Computed values

The reaction Si-O + H2 → Si-H + H-O of one molecule with one Si-O bond in amorphous Si₄₀O₄₀N₁₈C₁₀H₁₄ cell representing SiOCN with 11 at.% H (at a representative 1.63 Å Si–O bond, attacked Si coordinated by 2 O, 1 N and 1 C, leaving O by 2 Si, Si–O–Si angle 126°) was studied in PBE0-D3(BJ) on r²SCAN+rVV10 geometries (remark: not checked against measurements; the glass is a bond-switching model), where its reactant complex energy with respect to the isolated molecule and the empty glass equals -0.16 eV. missing O atom with 2 F atoms added, near the boundary of amorphous Al₂O₃ on amorphous InGaZn₄O₇ (at a depth of 0.2 Å in amorphous InGaZn₄O₇ from interface 2) was studied in HSE06 (remark: one site in one model; not checked against measurements), where its EB (positive = exothermic binding) from 2 atomic F, same charge 0 on both sides of the reaction equals 9.85 eV and its Eb relative to 2 free F atoms (positive if bound), EF at the CBM of a-InGaZn₄O₇ equals 9.85 eV. An O atom (of a hydroxyl; neighbours Zn at 2.08 Å (which has 4 O), Zn at 2.09 Å (4 O), In at 2.32 Å (5 O); H at 0.974 Å; 0.97 Å from the defect) at an O vacancy holding two H (charge +2; as one H on metal and a hydroxyl; the missing O was bonded to 3 In and 1 Zn; nearest metals Zn at 2.1 Å, In at 2.1 Å, In at 2.2 Å, In at 2.7 Å and Zn at 2.8 Å) in amorphous In-Zn-O with In:Zn = 1:3 was studied in HSE06 on r²SCAN geometries (remark: such values missed their lab check; a learned potential made the glass), where its C_Q(¹⁷O) equals -5.84 MHz and its quadrupole asymmetry parameter η equals 0.37. Within r²SCAN, an O atom (neighbours In at 2.07 Å (which has 6 O), In at 2.10 Å (5 O), In at 2.12 Å (5 O); 2.43 Å from the defect) at an O vacancy (charge +2; the missing O was bonded to 2 In, 1 Ga and 1 Zn; nearest metals Zn at 2.2 Å, In at 2.5 Å, In at 2.6 Å, Ga at 3.0 Å and Ga at 3.3 Å) in low-density amorphous InGaZnO₄ (5.53 g/cm³) (remark: not checked against measurements; a learned potential made the glass; includes a lasting rearrangement of the glass; without the cell's charged background, about 0.2 eV higher per unit of positive charge; with the core hole its sign may differ) is found to have an initial-state oxygen 1s core-electron binding energy minus its mean value in the film without defects of -0.66 eV and an initial-state contribution to the O 1s binding energy shift, referenced to the same atom with no defect present of -0.59 eV. Within LAK on r²SCAN geometries, interstitial H (charge 0; as H on metal; nearest metals Ga at 1.9 Å, In at 2.4 Å, In at 2.5 Å, In at 2.6 Å and Ga at 2.9 Å) in amorphous indium gallium zinc oxide with an atomic ratio of In:Ga:Zn = 3:2:1 (remark: not checked against measurements; a learned potential made the glass; this form is never the stable one in HSE06) is found to have an rms width of the whole ESR spectrum from In, Ga and H hyperfine coupling of 28.0 mT, a root-mean-square width of the entire electron spin resonance spectrum arising from indium, gallium and hydrogen hyperfine interactions (neglecting the nucleus that broadens it most) of 20.9 mT and a spin participation ratio (as a fraction of a cell of about 170 atoms) of 0.029. Within harmonic transition-state theory on r²SCAN+rVV10//rev-vdW-DF2, the HI* + O* -> OH* + I* step on the Mo(110) slab (remark: the same calculation in rev-vdW-DF2 missed its lab check on barriers) is found to have a log10 of the forward rate coefficient in s⁻¹ per surface site at 200 °C, for unit coverages of the reactants of 11.8, a log10 of the forward rate coefficient in s⁻¹ per surface site at 300 °C, for unit coverages of the reactants of 12.0, a log10 of the forward rate coefficient in s⁻¹ per surface site at 400 °C, for unit coverages of the reactants of 12.1 and a base-10 logarithm of the per-site reverse rate constant in s⁻¹ at 300 °C and unit coverages of 0.3. Within RPBE//rev-vdW-DF2, Al(CH3CH(CH2)CH3) adsorbed on Al-terminated Al3Ta(110) (remark: the same calculation in rev-vdW-DF2 missed its lab check) is found to have an E_form (ref. Al(s), CH₄(g), H₂(g)) of 3.42 eV. The V_Al-Si_Al complex in sapphire (Al₂O₃) (charge +1, spin 3/2, about C3 symmetry, nucleus: Al with 6 O at 1.84 to 1.99 Å, 1.87 Å from the atom with the most spin, mean of 3 alike) was studied in DD-PBE0 on HSE06 geometries (remark: the ground state is unsure; the isotropic part lacks core polarization), where its a_iso(²⁷Al) equals -6.66 MHz and its ²⁷Al dipolar hyperfine coupling b (A∥ = a_iso + 2b) equals 0.43 MHz.